Computed values

Calculations on a surface N atom (bonded to H and Si, and to Ta of the adsorbate; donating an H bond to N; 0.1 Å above the adsorbate-free surface's top heavy atom) beside the adsorbed product of the step N-Ta(NMe2)4* + NH3 → N-Ta(NH2)(NMe2)3* + HNMe2 (earlier: Ta(NMe2)5 binds at N-H and loses NMe2 as HNMe2) on β-Si₃N₄(0001) (6.0 NH₂/nm², 6.0 NH/nm²) (surface concentration Γ = 0.67 nm⁻²) with HSE06 ΔSCF on r²SCAN+rVV10 geometries (remark: its lab check passed, but had no case like this; the product may have lower forms) yield a binding energy Eb of the nitrogen 1s level with respect to the vacuum level of the surface without adsorbates (calibrated to one measured line) of 401.01 eV and a N 1s binding energy shift relative to the substrate peak of 0.58 eV. With r²SCAN (VASP), we obtain for Zr_Ag at the (111) intrinsic stacking fault in Ag (Fm3̄m) a Bader charge of Zr at the site nearest the fault plane of 1.6 e, a distance from Zr on the site closest to the fault plane to its nearest Ag neighbor of 2.926 Å, a Zr off-site displacement (site nearest the fault plane) of 0.00 Å, a Bader charge of Zr far from the fault of 1.6 e, a shortest nearest-neighbour distance d(Zr–Ag) at a site remote from the fault of 2.925 Å and an off-center displacement of Zr far from the fault of 0.00 Å. Calculations on fcc Cu Σ3 (111̄)/(1̄1̄5) [11̄0] asymmetric tilt grain boundary with RPBE (remark: not checked against measurements; a lower structure may exist) yield a separation work of 1.90 J m⁻². Calculations on Hᵢ in body-centered cubic Mo (in the lowest-energy configuration along its migration path) with RPBE (remark: the same calculation in PBEsol missed its lab check) yield an Ω_rel of 3.1 Å^3. Calculations on the reaction NH3 → NH2* + H* (dissociative adsorption) on bare (0001) surface of α-Al₂O₃ (cell cross-section 1.37 nm² parallel to the surface) with transition-state theory on RPBE//r²SCAN+rVV10 (remark: r2SCAN+rVV10 missed its lab check on barriers) yield a log10 of the rate coefficient in s⁻¹ for crossing the barrier out of the adsorbed state at 100 °C of 0.0, a log10 of the rate coefficient in s⁻¹ for crossing the barrier out of the adsorbed state at 200 °C of 2.3, a log10 of the rate coefficient in s⁻¹ for crossing the barrier out of the adsorbed state at 300 °C of 3.9 and a log10 of the rate coefficient in s⁻¹ for crossing the barrier out of the adsorbed state at 400 °C of 5.0. Calculations on the gas-phase dissociative electron attachment e⁻ + TeEtCl → TeEt + Cl⁻ with ωB97M-V//ωB97X-D3(BJ) (remark: not checked against measurements) yield a minimum energy thermochemically required for the reaction at 0 K of -0.93 eV. With DFT (r2SCAN), we obtain for interstitial Na in Si-rich a-SiN:H (13 at.% H) (charge state +1, averaged over the lowest-energy site in each cell) (remark: the glass is a bond-switching model) a M_tot of 0 μ_B. With r²SCAN + a Boltzmann size-effect model, we obtain for L12 ZrIr₃ ((111) single crystal, transport along [101̄], fully diffuse surface scattering (p = 0)) (remark: not checked against measurements; its bulk resistivity comes from a calculation that missed its lab check) a ρ_film (5 nm, 295 K) of 17.7 uOhm cm, a ρ_film (10 nm, 295 K) of 13.6 uOhm cm and a ρ_film (20 nm, 295 K) of 11.4 uOhm cm. Calculations on gaseous GeOI2 (name: diiodooxogermanium) with binary-encounter-Bethe (BEB) theory on Hartree-Fock orbitals with an ωB97M-V threshold (remark: not checked against measurements) yield a peak value of the total electron ionisation cross-section Q_ion of 13.6 Å² and an electron impact energy at maximum σ_ion of 63 eV. Calculations on a Ga atom (bonded to 4 O; 3.77 Å from the defect) at interstitial H (charge +1; as a hydroxyl; nearest metals Zn at 2.5 Å, Zn at 2.5 Å, In at 2.6 Å, Zn at 2.7 Å and In at 2.7 Å) in amorphous indium gallium zinc oxide with an atomic ratio of In:Ga:Zn = 1:1:4 with DFT (r2SCAN) (remark: such values missed their lab check; a learned potential made the glass; includes a lasting rearrangement of the glass) yield a C_Q(⁷¹Ga) of 15.8 MHz and a quadrupolar asymmetry parameter ηQ of 0.87. With optB88-vdW//rev-vdW-DF2, we obtain for SiF₂I(ads) on Si-terminated WSi₂(112), tetragonal phase (remark: the same calculation in rev-vdW-DF2 missed its lab check; some starts fell apart, so it may be short-lived) a formation energy ΔEf with respect to gaseous HF, SiH₄, HI and H₂ of -4.37 eV. With ωB97M-V//r²SCAN+rVV10, we obtain for the reaction O-H* + BCl3 → O-BCl2* + HCl (first ligand exchange) on hydroxylated ZrO₂ (monoclinic) (1̄11), 4.5 bridging OH/nm^2 (cell cross-section 1.33 nm² parallel to the surface) (remark: not checked against measurements) a precursor-state adsorption energy before reaction (negative = bound) of -2.42 eV and an energy change from the separated reactants to the separated products, at the energetically preferred site found of -2.50 eV. With LAK on r²SCAN geometries, we obtain for an O atom (bonded to 2 In and 1 Ga; 2.76 Å from the defect) at an O vacancy holding one H (charge -1; as H on metal; the missing O was bonded to 2 In, 1 Ga and 1 Zn; nearest metals In at 1.9 Å, Ga at 1.9 Å, Zn at 2.0 Å, In at 2.7 Å and Ga at 3.6 Å) in amorphous InGaZnO4 (cooled at 270 K/ps) (remark: such values missed their lab check; a learned potential made the glass; it may ionize in a larger cell; metals trap two of the electrons, and in HSE06 such forms are almost never as stable as charge +1) a C_Q(¹⁷O) of 6.02 MHz. With r²SCAN-D4//PBE0-D3(BJ), we obtain for the gas-phase reaction PI3 + H2O → PI2(OH) + HI (remark: not checked against measurements) an enthalpy of reaction at 298 K of 0.4 kJ/mol. Calculations on BBB adsorbed on the Si-terminated C54 TiSi₂(111) surface with rev-vdW-DF2 (remark: the surface itself rearranges) yield a shortest B–Si bond length between adsorbate and surface of 1.97 Å, a shortest B–Ti bond length between adsorbate and surface of 2.25 Å and a maximum B–B bond distance in the adsorbate of 1.66 Å. Calculations on the etch step (*O)SiF3 + COF2(g) → *OCOF + SiF4(g) (COF2 breaking the last Si-O back bond; once the site has reacted with 1 HF) on α-quartz SiO2(0001) with 9.7 F per nm² (1.44 nm² cell) with r²SCAN+rVV10 yield a newly formed O–C bond distance in the product state of 1.31 Å. With RPBE//r²SCAN+rVV10, we obtain for the reaction O(surface) + 2 HF(g) → 2 F(surface) + H2O(g) on initially bare bixbyite In2O3(111), after replacing 0.6 O per nm² by 2 F each (1.78 nm² cell) (remark: not checked against measurements) a mean energy of reaction for building up this coverage from zero of -1.74 eV. Calculations on the reaction MoCl5 → MoCl4* + Cl* at a full inhibitor layer of (dimethylamino)trimethylsilane (bound by SiMe3(NMe2) → SiC5H14N* + ½ H2; 2.0 per nm²) on clean cobalt (0001) surface (at a gas pressure of 10 Pa, in a 1.47 nm² simulation cell) with transition-state theory on rev-vdW-DF2//r²SCAN+rVV10 (remark: not checked against measurements; an unconfirmed saddle; the inhibitors move aside, over an unknown barrier; the product can fall back, so it assumes a further step that takes 1 s; with estimated vibrations) yield a log10 of the net rate per site in s⁻¹ at 250 °C, for this reaction in the absence of competing ones of -2.6, a log10 of the net rate per site in s⁻¹ at 400 °C, for this reaction in the absence of competing ones of -2.0 and a log10 of the net rate per site in s⁻¹ at 550 °C, for this reaction in the absence of competing ones of -1.6. Calculations on an O atom (bonded to 3 In and 1 Ga; 3.22 Å from the defect) at an O vacancy (charge +2; the missing O was bonded to 3 In and 1 Ga; nearest metals Ga at 2.1 Å, In at 2.2 Å, In at 2.6 Å, In at 2.6 Å and Ga at 3.3 Å) in amorphous oxide of In and Ga in the atomic ratio 2:1 with LAK on r²SCAN geometries (remark: such values missed their lab check; a learned potential made the glass) yield a C_Q(¹⁷O) of 3.12 MHz. With binary-encounter-Bethe (BEB) theory on Hartree-Fock orbitals with an ωB97M-V threshold, we obtain for gaseous GaCl2(SMe) (name: dichloro(methanethiolato)gallium) (remark: not checked against measurements) a peak value of the total electron ionisation cross-section Q_ion of 14.8 Å² and an electron impact energy at maximum σ_ion of 71 eV. With ωB97M-V//PBE0-D3(BJ), we obtain for the gas-phase reaction Hf(NMe2)3(NEt2) → Hf(NHEt)(NMe2)3 + C2H4 (remark: not checked against measurements) a one-step enthalpy of the transition state relative to the reactants at 298 K of 273.7 kJ/mol, an activation Gibbs energy ΔG‡ at 298 K and 1 bar for a single step of 275 kJ/mol, an activation Gibbs energy ΔG‡ at 500 K and 1 bar for a single step of 275 kJ/mol and an activation Gibbs energy ΔG‡ at 700 K and 1 bar for a single step of 275 kJ/mol. With LAK + Boltzmann transport with a constant mean free path, we obtain for CaAu₅ intermetallic (F4̄3m) (r2SCAN lattice parameters and atomic positions) (remark: not checked against measurements) a transverse ordinary magnetoresistance Δρ/ρ0 (three-axis mean, B × mean free path = 100 T·nm) of 1.9 %, a transverse ordinary magnetoresistance Δρ/ρ0 (three-axis mean, B × mean free path = 1000 T·nm) of 45 %, an orbital LMR at B × MFP = 100 T nm (mean of three axes) of 1.4 % and an orbital LMR at B × MFP = 1000 T nm (mean of three axes) of 30 %. Calculations on Irᵢ in diamond cubic Si (Fd3̄m) (charge 0, spin 1/2, about Cs symmetry, nucleus: Si with 4 Si at 2.33 to 2.52 Å and 1 Ir at 2.44 Å, 3.96 Å from the atom with the most spin, mean of 2 alike) with r²SCAN on HSE06 geometries (remark: the isotropic part lacks core polarization) yield an isotropic hyperfine interaction with the ²⁹Si nucleus of 3.61 MHz and an anisotropic ²⁹Si hyperfine constant b (A∥ = a + 2b) of -2.64 MHz. With PBEsol + transition-state theory with r²SCAN vibrations, we obtain for the scandium silicide ScSi (Cmcm) (Sc-rich by 0.2 at.%) (remark: the same calculation in r2SCAN missed its lab check on diffusion in compounds; a lower path may exist) an Arrhenius activation energy of the a-axis net-transport diffusion coefficient (not the tracer one) of Sc at 300 °C of 3.36 eV, a log10 D_Sc (cm²/s) at 100 °C, ∥ a, net transport, not tracer of -48.1, a log10 D_Sc (cm²/s) at 300 °C, ∥ a, net transport, not tracer of -32.2 and a log10 D_Sc (cm²/s) at 400 °C, ∥ a, net transport, not tracer of -27.9.